Computed values

Within r²SCAN, Si on Hf's site near the interface of monoclinic HfO2(001) on amorphous SiO2 (0.4 Å into the monoclinic HfO2 from interface 2, at a site bonded to 7 O) (remark: one site in one model; one charge is only metastable; includes a wider rearrangement of the stack; the same calculation in HSE06 missed its lab check) is found to have a transition level above valence band of monoclinic HfO2 (0/-1) of 4.68 eV.